Simulation summary

RPBE on rescaled r2SCAN geometries predicts that the substitutional Ru-Ru pair on Al sites in aluminium in Fm-3m, #225 (108-site supercell, 4.83 Å apart, on lattice sites 4.88 Å apart, sharing 2 host neighbours) (remark: the same calculation in r2SCAN missed its lab check on indium's pairs in Cu and Ag; takes r2SCAN's k-mesh correction, which is too large for this functional; the interaction reaches far, so further shells and periodic images may matter; may not be converged with the k-mesh) has a pair binding energy (positive when binding is favorable) of 0.203 eV.